First-principles data

Task: estimate the DFT-r2SCAN result for Sr2(O2)F2 [C2/m, no. 12].
Answer: net moment 0.00 μB per atom